Computed values

formula & space group & system & functional & remark & result \\
\hline
CCeCr2Si2(001) & P4/mmm, #123 & - & r²SCAN & - & work function 2.41 eV \\
IrLaNiO6 & P312, #149 & - & PBEsol+DMFT at 600 K, paramagnetic & - & m*/m_band (DMFT) 1.08; DMFT electronic specific heat coefficient per formula unit 37.1 mJ/(mol K²); equal-time local moment from DMFT 1.25 μB; long-lived local magnetic moment (DMFT) 0.30 μB; DMFT-calculated electronic gap of the paramagnet 0.0 eV \\
GdNaO6Ti2 & Pmn21, #31 & - & r2SCAN+U & - & modulus of elasticity in shear 91 GPa; Young's modulus (Y) 232 GPa \\
Hg8SSe7 & F-43m, #216 & - & r2SCAN+rVV10 & - & net magnetic moment μ 0.00 μB per atom \\
Sr2GdCu3O7 & Pmmm & - & r2SCAN+U & - & modulus of elasticity in shear 57 GPa; Young's modulus (Y) 150 GPa \\
CuGeHo3S7 & P63, #173 & - & r²SCAN & 4f levels left out & theoretical band gap 2.06 eV \\
Ni2B & I4/mcm & (312) surface, no spin & r²SCAN & - & work function 5.10 eV \\
popovite (As2Cu5O10) & - & transition: Néel & r2SCAN+U fit to orders & - & T_N^MF (total-energy mapping) 102 K; θ_CW (fit to energies of magnetic configurations) -33 K \\
Ba2CaFO5Sb & I4mm, #107 & - & HSE & - & theoretical band gap 5.00 eV \\
AlCuGeTe4 & I-4, #82 & - & AFQMC on cohesion (against r2SCAN+rVV10) & - & AFQMC correction to E_coh -0.15 eV per atom \\
Fe10O11 & P-1, #2 & - & r2SCAN+U & - & B_0 164 GPa \\
AgAlCs2F6 & R-3m, #166 & - & GW (G0W0@HSE06) & - & theoretical band gap 7.82 eV \\
LaAsTe & Pnma & - & r2SCANh & - & theoretical lowest direct bandgap 0.58 eV; crystal density 6.56 g/cc; energy relative to competing phases -43 meV atom⁻¹ \\
Hf2O & Pnnm & - & r²SCAN & - & cell volume per atom 15.2 Å^3/atom \\
Cr2Li4O10Si3 & C2/c, #15 & - & r2SCAN+U & - & crystal density 3.02 g/cc; energy relative to competing phases 67 meV atom⁻¹ \\
BiRbZn & P63/mmc, #194 & - & the RPA on a second structure type (on r2SCAN's orbitals) & - & relative energy ΔE of the half-Heusler structure (RPA) 288 meV atom⁻¹; abs(ΔE_RPA) relative to the half-Heusler phase 288 meV atom⁻¹ \\
GaNZr2(21-30) & P63/mmc, #194 & - & r²SCAN & - & work function 3.08 eV \\
Sc2Ti2O7 & Fd-3m & (100) surface & r²SCAN & perhaps lowered by a distortion & E_surf 1.25 J m-2 \\
skutterudite LaP12Ru4 & - & - & r²SCAN & - & crystal density 5.75 g/cc; energy relative to competing phases -9 meV atom⁻¹; cohesive energy 4.88 eV per atom; D(E_F) 0.26 per eV per atom \\
Co2AlGe & Fm-3m & - & PBEsol+DMFT at 600 K with a fixed double counting & - & magnetic-ion contribution to the states at the poorer edge of the DMFT gap (0 if there is no gap or a wide band sets it) 0.00 % \\
Ir3La3O11 & Pn-3, #201 & - & r²SCAN & - & heat of formation -2.21 eV per atom \\
Pb3ZnZr5 & P63/mcm, #193 & - & r²SCAN & - & net magnetic moment μ 0.00 μB per atom \\
cobalt blue (CoAl2O4) & - & (311) surface & r²SCAN & may be polar & E_surf 1.93 J m-2 \\
YSc2O4 & Pm & - & r²SCAN & - & cell volume per atom 11.6 Å^3/atom \\
GeNa2S3 & P21/c, #14 & - & a photovoltaic cell's simulation (drift-diffusion, with HSE06's gap and AMSET on r2SCAN's bands) & - & monochromatic cell efficiency η at 520 nm 0.00 % \\
CoLaSi3 & I4mm, #107 & - & r²SCAN & - & B_0 120 GPa \\
AsHfPd(11-21) & P-62m, #189 & - & r²SCAN & - & E_surf 1.08 J m-2 \\
CuSSc2 & Cmcm, #63 & - & r²SCAN & - & cell volume per atom 17.7 Å^3/atom \\
AgCdInS3(51-2) & Cm, #8 & - & r2SCAN+rVV10 & - & E_surf 0.57 J m-2 \\
chalcopyrite copper gallium sulfide & - & - & the RPA on formation and cohesion (on r2SCAN's orbitals) & - & cohesive energy E_coh from ACFDT-RPA 3.60 eV per atom; RPA-calculated E_form -0.74 eV per atom \\
Fe9ZnGe2 & I4/mmm & - & r²SCAN & - & heat of formation -0.01 eV per atom \\
Ag2HgS3SiTe & Cm, #8 & - & r2SCAN+rVV10 & - & cell volume per atom 23.7 Å^3/atom \\